Calculated properties

With PBEsol, we obtain for Si3GeSn2 (Cm, #8) (-1.5% strain applied along the [001] axis) a lattice constant a of 21.37 Å, a lattice constant b of 4.148 Å, a lattice constant c of 7.059 Å, a density of 4.438 g/cm³, a mean distance to the nearest neighbour of 2.449 Å and a shortest distance from Sn to its first shell of neighbours of 2.527 Å.
With PBEsol, we obtain for MnWC2 (Amm2, #38) a lattice constant a of 2.619 Å, a lattice constant b of 3.768 Å, a lattice constant c of 7.268 Å, a density of 12.17 g/cm³ and a mean distance to the nearest neighbour of 1.785 Å.
In the lab, LaRu4P12 (Im-3) shows a = 8.06 Å (filled skutterudite, high-pressure synthesis). With r²SCAN, we obtain for filled skutterudite LaRu4P12 a lattice constant a of 8.078 Å, a density of 5.763 g/cm³, a mean distance to the nearest neighbour of 2.353 Å, a shortest distance from P to its first shell of neighbours of 2.286 Å and a longest distance from P to its first shell of neighbours of 2.363 Å.
Calculations on VCo2Ni13Ga4 (P4/mmm, #123) with PBE yield a lattice constant a of 3.563 Å and a lattice constant c of 17.91 Å.
Calculations on Ti2NbTa2C5 (R3m) (-1% uniaxial strain along [0001]) with PBEsol yield a lattice constant a of 3.115 Å, a lattice constant c of 37.55 Å, a density of 9.639 g/cm³, a mean distance to the nearest neighbour of 2.183 Å, a shortest distance from Ti to its first shell of neighbours of 2.166 Å and a longest distance from Ti to its first shell of neighbours of 2.178 Å.
Calculations on a sheet of FeTaSe4 (+2.4% uniaxial strain along a shortest lattice vector) with PBE yield a lattice constant a of 3.506 Å, a lattice constant b of 5.627 Å, a mean distance to the nearest neighbour of 2.458 Å, a height between the outermost atoms of 3.337 Å, a shortest distance from Fe to its first shell of neighbours of 2.427 Å and a longest distance from Fe to its first shell of neighbours of 2.457 Å.
Calculations on ZrMoS4 (P-6m2, #187) with PBE+D3(BJ) yield a lattice constant a of 3.336 Å, a lattice constant c of 12.02 Å, a density of 4.521 g/cm³ and a mean distance to the nearest neighbour of 2.484 Å.
Calculations on Ga6SbBi5 (Cm) with PBEsol yield a lattice constant a of 14.74 Å, a lattice constant b of 4.456 Å, a lattice constant c of 12.57 Å, a density of 7.050 g/cm³, a mean distance to the nearest neighbour of 2.709 Å and a β of the conventional cell of 115.2 °.
Calculations on Sc2Ge2Te5 (P-3m1, #164) with rev-vdW-DF2 yield a lattice constant a of 4.168 Å, a lattice constant c of 17.06 Å, a density of 5.648 g/cm³ and a mean distance to the nearest neighbour of 2.915 Å.
Calculations on Cd3B2Sn3C2 (P-6m2, #187) (+1.6% (0001) biaxial strain) with PBE yield a lattice constant a of 3.932 Å, a lattice constant c of 13.96 Å, a density of 6.562 g/cm³, a mean distance to the nearest neighbour of 2.348 Å, a shortest distance from C to its first shell of neighbours of 2.270 Å and a longest distance from C to its first shell of neighbours of 2.474 Å.
With PBEsol, we obtain for SnSi4C5 (R3m) a lattice constant a of 3.175 Å, a lattice constant c of 39.17 Å, a density of 4.239 g/cm³ and a mean distance to the nearest neighbour of 1.901 Å.
With PBEsol, we obtain for AuAsSSe (R3m) (at 3 GPa) a lattice constant a of 3.697 Å, a lattice constant c of 22.51 Å, a density of 7.160 g/cm³, a mean distance to the nearest neighbour of 2.350 Å and a mean distance from the As site to its 6 nearest neighbours of 2.576 Å.